Computed values

According to r2SCAN+DMFT at 600 K with a fixed double counting, Co2 Mn1 Sb2 Ta1 [I-42d] (double counting: fixed, kelvin: 600) has a magnetic ions' share of the states at the poorer edge of the gap by DMFT, taken as 0 if there is no gap or a wide band sets it of 0.00 %. At the r2SCAN+DMFT at 600 K with U = 8 eV level, Cr2 Ge1 O6 [P4₂/mnm] (u: 8.0, double counting: following, kelvin: 600) shows a magnetic ions' share of the states at the poorer edge of the gap by DMFT, taken as 0 if there is no gap or a wide band sets it of 0.00 %. At the r2SCAN+DMFT at 600 K with a fixed double counting level, Co4 Mg1 Si2 [P4₂/mnm] (double counting: fixed, kelvin: 600) shows a magnetic ions' share of the states at the poorer edge of the gap by DMFT, taken as 0 if there is no gap or a wide band sets it of 0.00 %. At the r2SCAN+DMFT at 600 K with a fixed double counting level, L12 TaCo₃ (double counting: fixed, kelvin: 600) shows a magnetic ions' share of the states at the poorer edge of the gap by DMFT, taken as 0 if there is no gap or a wide band sets it of 0.00 %. At the r2SCAN+DMFT at 600 K with a fixed double counting level, LiMgPdSn-type MnFeCoSi (double counting: fixed, kelvin: 600) shows a magnetic ions' share of the states at the poorer edge of the gap by DMFT, taken as 0 if there is no gap or a wide band sets it of 0.00 %.